compound & case & theory & remark & result \\
\hline
an O vacancy with added 2 H near the interface of HfO2/SiO2 on Si0.75Ge0.25(001) strained to Si & 1.3 Å into the amorphous SiO2 from interface 1, the upper (001) face of Si0.75Ge0.25 against SiO2 & HSE06 hybrid DFT & one site in one model; one charge is only metastable; the passivant doesn't stay bonded at the defect; its depth differs with its charge; this method missed its lab check & +2/+1 trap level above the Si$_{0.75}$Ge$_{0.25}$ valence band edge 1.03 eV; +1/0 trap level above the Si$_{0.75}$Ge$_{0.25}$ valence band edge -3.22 eV \\
interstitial O near the interface of SiO2 on Si0.75Ge0.25(110) strained to Si & 3.3 Å into the amorphous SiO2 from interface 1, bonded to 2 Si at charge 0, bonded to 2 Si at charge -2 & r2SCAN meta-GGA & one site in one model; its rebonding leaves an atom further out short of a bond; the same calculation in HSE06 missed its lab check & 0/-1 trap level above the Si$_{0.75}$Ge$_{0.25}$ valence band edge 0.13 eV \\